When Ba2(H2PO3)2(C2O4) [C2/c] is calculated with r²SCAN+rVV10, the stiffness coefficient c46 is -2.0 GPa.
We ran DFT-r2SCAN on orthorhombic Ba(H2PO4)2 and found that its stiffness coefficient c11 is 95.0 GPa, its stiffness coefficient c12 is 30.8 GPa, its stiffness coefficient c13 is 46.6 GPa, its stiffness coefficient c22 is 43.8 GPa, its stiffness coefficient c23 is 14.1 GPa and its stiffness coefficient c33 is 72.8 GPa.